Simulation summary

| Crystal | Space group | Case | Theory | Remark | Result |
|---|---|---|---|---|---|
| the gas-phase reaction Rh(iPr-amd)(CO)2 + NH3 → Rh(NH2)(CO)2 + HiPr-amd | - | iPr-amd: N,N'-diisopropylacetamidinato | PBE0-D3(BJ) | not checked against measurements | entropy change of the reaction at 298 K and 1 bar 56 J/(mol K) |
| H3PO4-assisted hydrolysis of the Si–N bond of SiH-NH at a corner of the Si4(NH)6 cage (silicon nitride cluster model, other corners H-terminated) in aqueous solution | - | 3 extra explicit H2O, [etchant] = 1 M, associative alternative to the lowest pathway found | PBE0-D3(BJ)/SMD//B3LYP-D4 | this method missed its lab check; ωB97M-V's Si-N barriers are far below those from measured etch rates | overall free-energy barrier ΔG‡ (25 °C, largest climb from the reactants or any earlier minimum) 20.4 kJ/mol |
| substitutional Ge on the Ti site 1.3 Å below the Si-terminated C49-TiSi2(021) surface | - | a < c < b, off-site Ge after relaxation | rev-vdW-DF2 | this method missed its lab check on pure metals; the real surface would probably be partly covered by its own adatoms; a host atom moved far off its site | formation energy of substitutional Ge on the Ti site (referenced to the elemental solids) 2.55 eV |
| layered hexagonal GaN alloyed with Ca and Nb (8.33% and 4.17% of the cation sublattice, respectively), flat layers imposed | - | no applied stress, one SQS realization with cell contents Ga42Ca4Nb2N48 | r2SCAN+rVV10 | not checked against measurements | E − E_wz 373.2 meV per formula unit |
| (101) face of α-cristobalite (SiO2) bearing 4.9 single silanols (≡Si–OH) per square nanometre | - | reaction O-H* + O-Ta(NMe2)4* → (O)2Ta(NMe2)3* + HNMe2 (later ligand exchange; following O-H* + Ta(NMe2)5 → O-Ta(NMe2)4* + HNMe2; the grafted Ta is bonded to one O of the surface), simulation cell of area 1.63 nm² | RPBE//r2SCAN+rVV10 | not checked against measurements | ΔE_rxn (to separated products) -0.97 eV; ΔE_r (to separated products, best site found) -0.99 eV; reaction energy with the products still adsorbed -0.64 eV; desorption energy of the gaseous byproduct -0.33 eV |
| rupture of the Si–N bond of Si(NH2)2(OH)-N(SiH3)2 (a molecular model of silicon nitride) by the HF2⁻ anion together with the NH4⁺ cation in water | - | 3 additional explicit water molecules, 1 M preassociated etchant, associative pathway | PBE0-D3(BJ)/SMD//B3LYP-D4 | this method missed its lab check | ΔG of the reactant complex vs. separated reactants (25 °C) -1.1 kJ/mol; first transition-state free energy referenced to the reactants at infinite separation (silicon–fluorine bond formation, 25 °C) 30.7 kJ/mol; ΔG of the first intermediate (adduct) vs. separated reactants at 25 °C -20.0 kJ/mol; ΔG(separated reactants → TS2) at 25 °C with 2 H transfers in TS2 14.5 kJ/mol; free energy of intermediate 2 (an adduct) with respect to the isolated reactants at 25 °C -22.7 kJ/mol; TS3 free energy referenced to the free reactants (Si-F bond making, 25 °C) 20.5 kJ/mol |
| h-BN | P63/mmc | Al on B's site, at the measured lattice, charge -1, spin 1/2, about Cs symmetry | r2SCAN on HSE06 geometries | this charge is never the stable one | net spin magnetization summed over all Al sites 0.24 electrons; net spin magnetization summed over all B sites 0.49 electrons; net spin magnetization summed over all N sites 0.27 electrons |
| pristine α-Al2O3(1-102) | - | etch step *OH + *OH → *O + H2O(g) (H2O forming from OH and a neighbouring OH; once the site has reacted with 2 HF), in-plane cell area of 1.22 nm² | r2SCAN+rVV10 | charges from the smooth valence density | AIM atomic charge of the reacting H at the TS geometry 0.68 e |